Relaxed structures from a DFT study of the reaction Ga-O + HF → Ga-F + H-O of one molecule with one Ga-O bond in amorphous Ga2O3

They can include metastable forms, forms that only their symmetry keeps from distorting, and reference structures, such as a clean host or a free molecule. Many lattices were held, and may come from another functional. Learned potentials proposed many of the starting structures, and made any amorphous part.

A cell of the film after the gas was taken out (42 Ga and 63 O atoms), relaxed in r2SCAN+rVV10:
105
Lattice="10.8116 -0.0692 -0.0352 -0.0692 10.5861 -0.1108 -0.0352 -0.1108 10.7491" pbc="T T T"
O 9.419 6.273 -0.033
O 4.326 6.737 -0.005
O 6.14 0.902 0.115
Ga 1.042 3.156 0.076
Ga 6.944 2.643 0.247
Ga 9.846 0.474 0.258
O 10.644 9.274 0.254
Ga 2.57 6.482 0.511
O 1.492 4.998 0.712
O 8.526 1.748 0.862
Ga 5.4 7.909 0.903
O 7.839 9.696 1.044
Ga 7.789 5.472 1.075
O 4.037 2.256 1.279
O 7.02 7.131 1.348
Ga 4.816 0.499 1.451
O 1.911 9.772 1.61
O 6.508 3.795 1.74
O 4.712 9.24 1.935
O 0.612 3.023 2.012
O 10.108 0.302 2.232
O 2.709 7.152 2.258
Ga 0.189 9.318 2.289
Ga 7.995 0.645 2.429
Ga 4.715 3.588 2.402
Ga 8.068 8.351 2.357
Ga 1.441 4.6 2.523
O 9.842 7.74 2.46
O 8.609 5.045 2.693
O 6.16 0.903 2.808
O 3.237 4.557 2.835
Ga 3.004 8.999 2.941
Ga 10.406 1.93 3.076
O 5.423 5.998 3.328
Ga 7.449 3.653 3.478
O 8.616 2.186 3.589
O 8.134 9.815 3.61
O 3.649 0.306 3.692
Ga 3.655 6.28 3.7
Ga 9.599 6.305 3.697
O 0.486 5.445 3.816
O 1.174 9.047 3.856
O 5.575 3.314 4.032
O 7.84 7.334 4.178
Ga 5.41 0.314 4.371
O 3.61 8.079 4.496
O 0.514 1.387 4.596
Ga 2.366 1.097 4.795
Ga 6.475 6.157 4.785
O 7.594 4.639 5.149
Ga 7.692 9.009 5.171
O 5.89 9.443 5.245
O 2.87 5.621 5.278
O 2.944 2.653 5.462
O 10.051 6.481 5.546
Ga 4.71 2.945 5.616
Ga 1.028 5.875 5.619
Ga 1.141 9.037 5.651
O 5.697 1.406 5.863
Ga 4.64 8.275 5.991
O 2.449 10.339 6.018
Ga 10.271 1.146 6.143
O 5.575 6.737 6.249
O 10.49 9.825 6.313
O 10.017 3.014 6.439
O 8.508 0.506 6.601
Ga 8.466 3.909 6.581
O 1.466 7.539 6.641
O 8.082 8.373 6.834
Ga 3.237 5.082 7
O 4.716 4.022 7.117
Ga 9.211 6.93 7.115
Ga 6.916 1.199 7.232
O 1.369 4.779 7.157
O 0.785 1.507 7.564
O 7.258 2.998 7.676
Ga 9.243 9.628 7.704
Ga 2.269 0.506 7.802
O 8.949 5.254 7.782
O 4.137 8.616 7.815
Ga 0.651 3.289 7.896
O 3.919 1.12 8.303
O 3.378 6.294 8.345
Ga 2.203 7.804 8.323
O 6.43 -0.098 8.4
O 10.008 7.948 8.426
Ga 6.001 4.185 8.502
O 1.763 9.62 8.781
O 6.407 5.896 8.852
Ga 5.026 7.035 8.91
Ga 4.639 10.119 8.893
O 8.812 10.421 9.319
O 2.332 3.024 9.52
O 10.538 3.486 9.456
Ga 9.263 4.766 9.535
O 5.434 3.101 9.856
O 5.737 8.641 9.945
Ga 3.855 2.129 10.013
O 1.475 7.277 10.012
Ga 7.12 10.005 10.056
Ga 10.445 7.553 10.176
O 7.812 4.125 10.417
O 3.654 0.052 10.58
Ga 1.695 10.166 10.609
O 0.683 1.139 10.65

A cell of the film with the gas or its products, at a minimum along the reaction's path (1 F, 42 Ga, 1 H and 63 O atoms), relaxed in r2SCAN+rVV10:
107
Lattice="10.7767 0.0736 0.2596 0.0737 10.7479 0.222 0.2595 0.2242 10.6648" pbc="T T T"
Ga 5.08 0.122 0.173
O 7.654 2.413 0.313
Ga 7.193 6.984 0.43
O 1.911 3.03 0.733
O 5.498 6.367 0.792
O 10.123 9.184 0.816
Ga 10.046 5.462 1.338
Ga 8.245 9.888 1.293
F 1.344 10.675 1.541
O 5.207 3.536 1.578
O 6.432 10.359 1.687
Ga 8.719 2.354 1.783
O 7.798 8.07 1.842
O 4.096 0.589 1.923
O 10.005 3.697 1.876
O 2.225 7.985 1.896
Ga 0.417 8.448 1.869
O 8.962 0.531 2.106
H 1.046 0.562 2.123
Ga 5.264 5.254 2.235
Ga 0.969 3.104 2.284
O 10.498 6.8 2.491
Ga 4.334 2.271 2.652
O 5.055 8.184 3.015
O 0.548 1.398 3.08
Ga 5.117 10.052 3.093
O 3.798 5.672 3.207
O 7.872 2.947 3.334
O 6.71 5.734 3.345
O 0.946 4.586 3.395
Ga 3.275 7.521 3.449
Ga 6.825 7.621 3.36
O 2.772 2.807 3.531
Ga 9.821 0.226 3.747
O 10.703 9.325 3.695
O 5.393 2.179 4.217
Ga 2.612 4.598 4.198
Ga 7.877 4.549 4.25
Ga 10.873 6.237 4.261
O 2.734 9.129 4.282
O 1.876 6.646 4.55
O 9.136 5.747 4.696
O 8.27 0.458 4.754
Ga 1.509 1.543 4.794
O 7.668 8.349 4.805
Ga 7.216 2.002 4.914
O 5.297 10.168 4.938
Ga 0.947 8.938 5.017
O 0.292 10.76 5.438
O 2.913 0.594 5.457
Ga 4.627 1.199 5.618
O 0.69 2.919 5.638
O 10.491 7.587 5.723
O 7.664 3.583 5.819
Ga 8.718 7.206 5.888
O 4.209 7.431 5.902
Ga 7.147 9.922 5.938
O 2.943 4.758 6.002
Ga 3.668 9.352 5.95
Ga 2.567 6.631 6.34
O 6.399 0.923 6.388
O 1.878 8.605 6.657
O 5.634 4.995 6.869
Ga 9.992 0.209 6.988
Ga 5.748 6.898 6.956
O 6.317 8.703 7.045
O 7.651 6.367 7.099
O 4.391 2.244 7.199
Ga 4.113 4.037 7.216
O 8.654 9.777 7.188
Ga 10.787 3.349 7.517
Ga 7.394 4.439 7.552
O 4.136 9.973 7.707
O 9.771 1.794 7.841
O 1.664 6.377 7.924
O 9.386 4.513 8.11
Ga 5.834 1.531 8.184
Ga 0.902 8.113 8.216
O 7.272 2.679 8.469
O 1.299 3.587 8.564
O 10.798 9.964 8.642
O 4.925 7.302 8.655
O 9.899 7.6 8.731
Ga 5.681 9.043 8.759
O 3.782 4.539 8.936
Ga 8.798 9.146 8.931
Ga 3.029 10.181 9.109
Ga 9.732 5.863 9.291
O 6.236 10.719 9.325
O 1.832 0.733 9.389
Ga 8.731 1.867 9.441
Ga 2.105 5.231 9.379
O 6.512 4.903 9.516
O 1.968 8.715 9.648
O 7.322 8.328 9.68
Ga 4.914 5.848 9.777
O 5.096 2.025 10.039
Ga 1.4 2.438 9.998
O 8.764 10.719 10.126
O 0.465 5.653 10.162
Ga 10.962 10.776 10.363
O 10.416 1.849 10.509
Ga 6.283 3.362 10.49
O 4.293 9.544 10.482
O 3.243 6.234 10.636
O 8.762 5.928 10.94
Ga 3.192 8.021 10.888

A cell of the film with the gas or its products, at a minimum along the reaction's path (1 F, 42 Ga, 1 H and 63 O atoms), relaxed in r2SCAN+rVV10:
107
Lattice="10.7767 0.0736 0.2596 0.0737 10.7479 0.222 0.2595 0.2242 10.6648" pbc="T T T"
O 7.639 2.402 0.308
Ga 7.176 6.988 0.422
O 1.939 2.931 0.828
O 5.489 6.354 0.783
O 10.179 9.249 0.866
Ga 8.243 9.919 1.316
Ga 10.05 5.484 1.353
H 2.569 0.168 1.646
O 5.168 3.517 1.557
F 1.712 10.639 1.587
O 6.382 10.41 1.699
Ga 8.718 2.366 1.776
O 10.001 3.708 1.823
O 7.775 8.112 1.813
O 3.95 0.541 1.926
O 2.241 7.94 1.897
Ga 0.45 8.452 1.899
O 8.931 0.547 2.116
Ga 5.251 5.238 2.227
Ga 0.912 3.064 2.328
O 10.471 6.829 2.51
Ga 4.258 2.273 2.627
O 5.054 8.172 2.993
Ga 5.078 10.037 3.087
O 3.796 5.646 3.216
O 0.355 1.587 3.298
O 7.856 2.967 3.311
O 6.712 5.735 3.318
Ga 6.827 7.62 3.341
O 0.926 4.6 3.379
Ga 3.283 7.49 3.462
O 2.752 2.798 3.572
Ga 9.868 0.281 3.729
O 10.734 9.365 3.695
O 5.387 2.125 4.144
Ga 2.578 4.59 4.209
Ga 7.87 4.553 4.249
Ga 10.863 6.241 4.27
O 2.741 9.115 4.268
O 1.866 6.641 4.551
O 9.127 5.747 4.703
O 8.291 0.456 4.755
O 7.672 8.349 4.781
Ga 1.461 1.57 4.854
Ga 7.218 1.99 4.871
O 5.284 10.157 4.918
Ga 0.947 8.953 5.022
O 2.9 0.589 5.438
O 0.307 10.743 5.49
Ga 4.609 1.204 5.578
O 10.482 7.601 5.72
O 0.797 2.993 5.76
O 7.648 3.569 5.805
Ga 8.711 7.213 5.884
O 4.205 7.427 5.874
Ga 3.664 9.353 5.938
Ga 7.146 9.923 5.908
O 2.965 4.782 5.998
O 6.382 0.921 6.349
Ga 2.561 6.637 6.338
O 1.883 8.593 6.656
O 5.634 4.979 6.864
Ga 5.741 6.88 6.923
O 6.306 8.69 7.001
O 7.643 6.359 7.084
O 4.384 2.237 7.174
Ga 4.106 4.029 7.209
O 8.621 9.776 7.196
Ga 10.028 10.955 7.206
Ga 7.389 4.428 7.546
Ga 10.783 3.357 7.585
O 4.129 9.961 7.702
O 9.764 1.79 7.856
O 1.637 6.367 7.911
Ga 5.833 1.517 8.14
O 9.366 4.51 8.148
Ga 0.883 8.107 8.207
O 7.26 2.662 8.461
O 4.912 7.282 8.624
O 10.777 9.956 8.637
O 1.268 3.597 8.659
O 9.878 7.601 8.734
Ga 5.67 9.019 8.71
O 3.772 4.524 8.929
Ga 8.769 9.139 8.931
Ga 3.015 10.177 9.098
Ga 9.726 5.869 9.316
O 6.247 10.696 9.272
O 1.827 0.734 9.39
Ga 8.718 1.857 9.447
Ga 2.096 5.241 9.368
O 6.505 4.884 9.512
O 1.97 8.703 9.63
O 7.291 8.309 9.656
Ga 4.913 5.835 9.758
O 5.088 1.986 10.031
Ga 1.4 2.424 10.065
O 8.747 10.7 10.142
O 0.472 5.711 10.179
Ga 10.956 10.776 10.335
O 10.409 1.832 10.521
Ga 6.265 3.342 10.48
O 4.287 9.539 10.472
O 3.246 6.222 10.621
Ga 5.366 0.299 10.771
Ga 3.184 8.006 10.878
O 8.755 5.944 10.958

A cell of the film with the gas or its products, at a minimum along the reaction's path (1 F, 42 Ga, 1 H and 63 O atoms), relaxed in r2SCAN+rVV10:
107
Lattice="10.7767 0.0736 0.2596 0.0737 10.7479 0.222 0.2595 0.2242 10.6648" pbc="T T T"
Ga 4.926 0.184 0.201
O 7.761 2.425 0.321
Ga 2.933 7.822 0.252
Ga 7.184 6.971 0.422
O 1.96 3.006 0.764
O 5.501 6.344 0.81
O 10.088 9.312 0.946
F 1.421 10.244 1.131
Ga 7.918 9.979 1.253
Ga 10.096 5.505 1.381
H 9.952 10.139 1.522
O 5.259 3.514 1.599
Ga 8.774 2.356 1.825
O 10.042 3.708 1.806
O 7.7 8.16 1.796
O 6.24 10.48 1.763
O 3.922 0.615 1.946
Ga 0.576 8.516 1.925
O 2.294 7.845 1.953
O 8.954 0.471 2.062
Ga 0.971 3.074 2.292
Ga 5.296 5.229 2.263
O 10.499 6.898 2.499
Ga 4.303 2.287 2.658
O 5.047 8.183 3.03
Ga 4.895 10.05 3.14
O 0.368 1.582 3.247
O 7.899 2.956 3.34
O 0.967 4.635 3.324
O 3.849 5.608 3.277
O 6.758 5.757 3.34
Ga 6.82 7.653 3.359
Ga 3.33 7.443 3.515
O 2.751 2.806 3.561
O 10.778 9.414 3.697
Ga 9.862 0.299 3.761
O 5.388 2.174 4.218
Ga 2.581 4.579 4.242
Ga 10.903 6.27 4.246
Ga 7.913 4.559 4.264
O 2.774 9.112 4.265
O 1.9 6.622 4.59
O 8.266 0.463 4.715
O 9.184 5.746 4.7
Ga 1.49 1.592 4.817
O 7.709 8.37 4.778
Ga 7.212 2.007 4.91
Ga 0.967 8.994 5.032
O 5.272 10.172 4.952
O 2.903 0.608 5.454
O 0.312 10.782 5.498
Ga 4.625 1.197 5.631
O 0.803 3.027 5.708
O 10.509 7.635 5.699
O 7.686 3.582 5.825
Ga 8.742 7.218 5.867
O 4.237 7.422 5.885
Ga 3.686 9.349 5.939
Ga 7.193 9.939 5.925
O 2.987 4.767 6.035
O 6.418 0.922 6.389
Ga 2.603 6.625 6.363
O 1.897 8.632 6.661
O 5.664 4.976 6.904
Ga 5.787 6.88 6.936
Ga 10.036 0.244 7.049
O 6.39 8.685 7.013
O 7.676 6.356 7.057
O 4.422 2.232 7.221
Ga 4.138 4.021 7.246
O 8.678 9.84 7.229
Ga 10.807 3.41 7.545
Ga 7.43 4.433 7.576
O 4.198 9.912 7.665
O 9.812 1.843 7.864
O 1.693 6.419 7.944
O 9.405 4.565 8.135
Ga 5.886 1.544 8.194
Ga 0.916 8.144 8.209
O 7.328 2.668 8.515
O 1.264 3.659 8.642
O 4.97 7.295 8.637
Ga 5.751 9.021 8.717
O 10.789 9.996 8.733
O 9.921 7.636 8.759
O 3.794 4.541 8.956
Ga 8.823 9.189 8.97
Ga 3.162 10.191 9.084
O 2.044 0.853 9.194
Ga 9.767 5.895 9.334
Ga 2.123 5.265 9.398
O 6.104 10.719 9.352
Ga 8.833 1.804 9.492
O 6.561 4.918 9.535
O 7.341 8.318 9.665
O 1.941 8.809 9.673
Ga 4.94 5.845 9.776
Ga 1.466 2.445 10.004
O 5.127 2.082 10.058
Ga 0.606 10.621 10.141
O 0.506 5.759 10.202
O 8.6 10.713 10.157
O 10.554 1.683 10.508
Ga 6.376 3.361 10.5
O 4.273 9.54 10.532
O 3.265 6.279 10.6
O 8.799 5.97 10.982

A cell of the film after the reaction (1 F, 42 Ga, 1 H and 63 O atoms), relaxed in r2SCAN+rVV10:
107
Lattice="10.7767 0.0736 0.2596 0.0737 10.7479 0.222 0.2595 0.2242 10.6648" pbc="T T T"
Ga 4.998 0.177 0.185
O 7.683 2.393 0.337
O 8.532 5.762 0.337
Ga 7.179 6.999 0.448
O 10.133 8.886 0.695
O 1.967 2.988 0.813
O 5.491 6.382 0.818
F 1.076 10.305 1.176
Ga 8.049 9.973 1.321
Ga 10.096 5.488 1.394
O 5.216 3.54 1.588
O 6.312 10.448 1.739
Ga 8.795 2.332 1.781
O 10.044 3.707 1.833
O 7.747 8.15 1.839
O 3.977 0.608 1.927
O 2.298 7.958 1.912
Ga 0.528 8.524 1.905
O 8.995 0.471 2.06
Ga 0.968 3.069 2.331
Ga 5.271 5.253 2.258
O 10.541 6.855 2.52
Ga 4.299 2.287 2.646
O 5.05 8.197 3.031
Ga 4.969 10.065 3.129
O 0.386 1.567 3.267
O 7.92 2.948 3.316
O 3.817 5.652 3.255
O 6.739 5.753 3.335
O 0.952 4.607 3.401
Ga 6.813 7.647 3.374
Ga 3.298 7.497 3.478
O 2.77 2.809 3.579
Ga 9.877 0.274 3.732
O 10.715 9.343 3.711
O 5.41 2.181 4.189
Ga 2.6 4.589 4.24
Ga 7.909 4.552 4.234
Ga 10.894 6.258 4.278
O 2.762 9.14 4.274
O 1.885 6.674 4.579
O 8.275 0.449 4.706
O 9.153 5.763 4.692
Ga 1.493 1.578 4.832
O 7.67 8.358 4.815
Ga 7.241 2.005 4.886
Ga 0.96 8.957 5.028
O 5.287 10.186 4.953
O 2.924 0.62 5.466
O 0.322 10.756 5.487
Ga 4.64 1.233 5.611
O 0.819 2.993 5.755
O 7.678 3.594 5.807
O 10.5 7.609 5.768
Ga 8.726 7.214 5.875
O 4.241 7.465 5.918
Ga 7.178 9.955 5.934
O 2.993 4.806 6.024
Ga 3.68 9.391 5.951
O 6.425 0.948 6.378
Ga 2.6 6.663 6.357
O 1.904 8.637 6.66
O 5.676 5.024 6.896
Ga 10.055 0.242 7.041
Ga 5.786 6.93 6.973
O 7.694 6.394 7.127
O 6.375 8.732 7.067
O 4.433 2.271 7.199
Ga 4.153 4.061 7.228
O 8.683 9.846 7.216
Ga 10.821 3.388 7.585
Ga 7.429 4.454 7.556
O 4.172 9.986 7.707
O 9.795 1.833 7.873
O 1.642 6.409 7.917
O 9.407 4.558 8.146
Ga 5.878 1.557 8.181
Ga 0.917 8.157 8.206
O 7.313 2.699 8.495
O 1.277 3.653 8.671
O 4.946 7.322 8.666
O 10.834 10.008 8.703
Ga 5.683 9.077 8.762
O 3.789 4.573 8.934
O 9.921 7.682 8.917
Ga 8.745 9.203 8.938
Ga 3.054 10.223 9.092
O 1.898 0.823 9.293
Ga 9.745 5.889 9.343
Ga 2.113 5.285 9.382
O 6.249 10.752 9.35
Ga 8.778 1.858 9.477
O 6.541 4.924 9.552
O 2.006 8.743 9.631
O 7.305 8.35 9.702
Ga 4.931 5.857 9.784
O 5.099 2.071 10.036
Ga 1.452 2.454 10.052
O 0.493 5.755 10.205
Ga 0.319 10.691 10.19
O 8.783 10.703 10.202
O 10.464 1.824 10.542
Ga 6.321 3.371 10.511
O 4.298 9.581 10.481
O 3.259 6.26 10.631
H 10.29 8.338 10.766
Ga 3.223 8.046 10.885

A cell of the film after the reaction (1 F, 42 Ga, 1 H and 63 O atoms), relaxed in r2SCAN+rVV10:
107
Lattice="10.7767 0.0736 0.2596 0.0737 10.7479 0.222 0.2595 0.2242 10.6648" pbc="T T T"
Ga 4.996 0.086 0.208
O 7.636 2.512 0.33
Ga 2.829 7.791 0.309
Ga 7.188 7.111 0.449
O 1.887 3.125 0.671
O 5.531 6.409 0.832
O 10.137 9.347 0.947
Ga 8.24 10.026 1.336
Ga 9.998 5.515 1.378
O 5.172 3.585 1.621
O 6.418 10.397 1.613
Ga 8.642 2.493 1.839
O 9.994 3.752 1.868
O 7.809 8.167 1.88
O 4.126 0.583 2.014
O 2.122 8.023 1.982
Ga 0.301 8.438 1.992
O 8.892 0.688 2.172
Ga 0.988 3.137 2.256
Ga 5.327 5.299 2.291
O 10.304 6.838 2.611
Ga 4.31 2.293 2.678
O 0.62 1.548 3.134
O 5.113 8.29 3.161
Ga 5.328 10.178 3.225
O 7.771 3.122 3.344
O 1.019 4.685 3.25
O 3.874 5.774 3.262
O 6.794 5.789 3.394
Ga 6.851 7.653 3.38
Ga 3.287 7.596 3.549
O 2.823 2.896 3.585
Ga 9.965 0.481 3.681
O 10.551 9.441 3.742
F 7.209 10.264 4.074
O 5.415 2.072 4.194
Ga 2.631 4.687 4.192
Ga 10.88 6.204 4.313
O 2.608 9.152 4.336
Ga 7.923 4.636 4.396
H 8.73 8.476 4.501
O 1.882 6.6 4.585
Ga 1.488 1.64 4.843
Ga 7.212 2.084 4.915
O 7.925 8.06 4.89
O 8.802 1.122 5.005
O 9.333 5.538 5.079
Ga 0.862 9.049 5.084
O 5.061 10.152 5.123
O 0.379 10.812 5.531
O 2.845 0.685 5.571
Ga 4.58 1.222 5.638
O 0.62 3.025 5.646
O 10.484 7.656 5.639
O 7.504 3.642 5.885
O 4.131 7.439 5.931
O 2.875 4.742 6.037
Ga 3.518 9.398 6.016
Ga 6.914 9.924 5.99
O 6.422 0.943 6.353
Ga 2.506 6.62 6.389
Ga 8.957 6.985 6.374
Ga 9.623 0.549 6.606
O 1.82 8.59 6.707
O 5.493 4.964 6.933
Ga 5.634 6.834 6.974
O 6.305 8.603 7.048
O 8.541 9.875 7.068
O 4.393 2.236 7.239
O 7.515 6.264 7.167
Ga 3.982 4.009 7.293
Ga 10.746 3.386 7.54
Ga 7.246 4.405 7.64
O 4.075 9.929 7.78
O 9.828 1.775 7.925
O 1.608 6.36 7.977
Ga 5.802 1.514 8.226
O 9.324 4.478 8.196
Ga 0.816 8.095 8.221
O 9.742 7.454 8.33
O 7.25 2.633 8.475
O 1.257 3.605 8.6
O 4.895 7.283 8.705
O 10.616 9.821 8.694
Ga 5.636 9.005 8.757
Ga 8.77 9.263 8.821
O 3.719 4.536 9.017
Ga 2.969 10.125 9.18
Ga 9.672 5.868 9.32
O 6.157 10.68 9.322
Ga 8.723 1.936 9.479
Ga 2.054 5.23 9.473
O 1.795 0.659 9.587
O 6.435 4.857 9.551
O 7.37 8.361 9.627
O 1.899 8.66 9.676
Ga 4.874 5.847 9.847
Ga 1.357 2.43 10.008
O 5.062 1.999 10.079
O 8.717 10.79 10.143
O 0.416 5.806 10.196
Ga 10.843 10.791 10.277
O 10.391 1.87 10.531
Ga 6.212 3.349 10.568
O 4.216 9.521 10.563
O 3.222 6.235 10.729
O 8.73 6.024 10.957
